Computed values

Q: What does r2SCAN give for Ag11Mg11Fe3AlO3F39 [#146]?
A: The net magnetization μ₀M with unconstrained spin directions is 0.00 T and the m_net per magnetic atom (spins free to rotate) is 0.00 μB.

Q: What does r2SCAN give for Fe7Ta3O18 [#149]?
A: The net magnetization μ₀M with unconstrained spin directions is 0.00 T and the m_net per magnetic atom (spins free to rotate) is 0.00 μB.

Q: What does r²SCAN+rVV10 give for TlFeO3 [#194]?
A: The net magnetization μ₀M with unconstrained spin directions is 0.00 T and the m_net per magnetic atom (spins free to rotate) is 0.00 μB.

Q: What does r²SCAN+U give for Fe3ScRh2O9 [P63/mcm]?
A: The net magnetization μ₀M with unconstrained spin directions is 0.00 T and the m_net per magnetic atom (spins free to rotate) is 0.00 μB.

Task: estimate the r²SCAN+U result for ThMo2Tc3O14 [#166].
Answer: net magnetization μ₀M with unconstrained spin directions 0.00 T and m_net per magnetic atom (spins free to rotate) 0.00 μB

Q: What does r²SCAN+U give for Fe3Mo2O9 [#4]?
A: The net magnetization μ₀M with unconstrained spin directions is 0.03 T and the m_net per magnetic atom (spins free to rotate) is 0.07 μB.

Task: estimate the r2SCAN result for Mn3Ni [#194].
Answer: net magnetization μ₀M with unconstrained spin directions 0.00 T and stabilisation of the most favourable collinear or non-collinear magnetic structure with respect to FM 219 meV per magnetic atom

Q: What does LDA give for Mn2AlGe [#139]?
A: The net magnetization μ₀M with unconstrained spin directions is 0.00 T and the stabilisation of the most favourable collinear or non-collinear magnetic structure with respect to FM is 46 meV per magnetic atom.

Task: estimate the r²SCAN+U result for Cu9Mg8Fe3Sb4O27 [#1].
Answer: net magnetization μ₀M with unconstrained spin directions 0.04 T and m_net per magnetic atom (spins free to rotate) 0.74 μB

Q: What does r²SCAN+U+rVV10 give for Fe3(OH)9·H2O [#146]?
A: The net magnetization μ₀M with unconstrained spin directions is 0.00 T and the stabilisation of the most favourable collinear or non-collinear magnetic structure with respect to FM is 121 meV per magnetic atom.

Q: What does r²SCAN+U give for NaMnNbO3 [#156]?
A: The net magnetization μ₀M with unconstrained spin directions is 0.00 T and the m_net per magnetic atom (spins free to rotate) is 0.00 μB.

Q: What does r²SCAN+U give for BaFe4O4(AsO4)2 [R3m]?
A: The net magnetization μ₀M with unconstrained spin directions is 0.00 T and the m_net per magnetic atom (spins free to rotate) is 0.00 μB.

Task: estimate the r2SCAN result for CsAg2Fe3F12 [#1].
Answer: net magnetization μ₀M with unconstrained spin directions 0.02 T and m_net per magnetic atom (spins free to rotate) 0.19 μB

Q: What does r2SCAN give for Mn3Pd [#194]?
A: The net magnetization μ₀M with unconstrained spin directions is 0.00 T and the stabilisation of the most favourable collinear or non-collinear magnetic structure with respect to FM is 201 meV per magnetic atom.

Q: What does r2SCAN give for Re4FeAlB2 [#187]?
A: The net magnetization μ₀M with unconstrained spin directions is 0.00 T and the stabilisation of the most favourable collinear or non-collinear magnetic structure with respect to FM is 224 meV per magnetic atom.

Q: What does r2SCAN give for MgFeAlTe4 [#156]?
A: The net magnetization μ₀M with unconstrained spin directions is 0.00 T and the stabilisation of the most favourable collinear or non-collinear magnetic structure with respect to FM is 304 meV per magnetic atom.